First-principles data

tetragonal (P4mm) KNbO₃(001) sandwiched between SrO-terminated SrVO₃(001) electrodes under short-circuit conditions, single-domain NbO₂-terminated slab, 17 cation layers thick, cubic perovskite SrVO₃ constrained to the slab's in-plane lattice, abrupt contacts / PBEsol with a finer k-mesh on r2SCAN+rVV10 geometries (remark: the same calculation in r2SCAN+rVV10 missed its lab check; sensitive to the k-mesh; carriers spilled into the film in r2SCAN+rVV10, so barriers and fields reflect a pinned band edge, not the interface; includes any change in the interface's bonding) / change in the electron barrier on polarization switching (pointing away from the electrode minus toward it): 0.22 eV